Calculated properties

* BCl3 adsorbed on AlN(0001), with NH2 on three in four of the top Al atoms and NH3 on the rest, coverage 1.00 per nm², intact: r²SCAN+rVV10 (remark: the slab has an unscreened polarization field) min. d(B–N), adsorbate B to surface N 1.60 Å, shortest hydrogen bond donated by surface N-H groups, H···Cl distance 2.26 Å, maximum change in B–Cl bond length upon adsorption 0.154 Å
* TiN(111) with 1 ML NH on the next N sites and adsorbed BCl3, adsorbed as the whole molecule, 1.08 per square nanometre: rev-vdW-DF2 (remark: an idealized termination) min. d(B–N), adsorbate B to surface N 1.54 Å
* BCl3 at the θ-TaN(0001) surface, fully NH-terminated on the next N sites, adsorbed as the whole molecule, 1.12 per square nanometre: r²SCAN+rVV10 (remark: an idealized termination; a bond of the surface opens) min. d(B–N), adsorbate B to surface N 1.49 Å, shortest hydrogen bond donated by surface N-H groups, H···Cl distance 1.99 Å, maximum change in B–Cl bond length upon adsorption 0.235 Å
* BCl3 adsorbed on GaN(0001), with NH2 on three in four of the top Ga atoms and NH3 on the rest, coverage 0.95 per nm², intact: r²SCAN+rVV10 (remark: the slab has an unscreened polarization field) min. d(B–N), adsorbate B to surface N 1.59 Å, shortest hydrogen bond donated by surface N-H groups, H···Cl distance 2.27 Å, maximum change in B–Cl bond length upon adsorption 0.155 Å